First-principles data

r2SCAN+rVV10 predicts that the reaction C8H18O3P* + H* → C8H18 + HO3P* at a full inhibitor layer of octylphosphonic acid (bound by OctPO3H2 + NH2* → PC8H18O3* + NH3; 4.3 per nm²) on a-Si3N4 with 4.3 NH2/nm² and 4.3 NH/nm² (1.16 nm² periodic slab model) (remark: this method missed its lab check on layers' densities and losses; its edge-sharing tetrahedra may be unusually reactive; one patch of a glass that a learned potential made; the slab has a lower form) has an activation barrier of 2.90 eV.
optB88-vdW//r2SCAN+rVV10 gives the reaction [C6H6N]* + MoCl5 → Cl* + [C6H6N]MoCl4 at a full inhibitor layer of aniline (bound by aniline + OH* → C6H6N* + H2O; 3.8 per nm²) on amorphous RuO2 film on Ru(0001) bearing 3.8 OH/nm² (model of the native oxide on Ru) (1.57 nm² periodic slab model) (remark: not checked against measurements; a structure isn't fully relaxed; from a constrained structure, not a true saddle; its electronic state is in doubt; one patch of a glass that a learned potential made; the adsorbed precursor is ionized, so this holds only at about one per cell) an activation barrier (from the adsorbed state) of 1.17 eV.